Simulation summary

crystal  space group  theory  result
GeVF₅  C2/c  r²SCAN+U  mass density 3.68 g cm⁻³; E_compound − E_competing phases 35 meV per atom
Cu₂ZnSiTe₂S₂  C2  phonons at Γ and the response to a field (r²SCAN)  static dielectric constant used in AMSET 11.1; effective polar-mode energy E_po 31 meV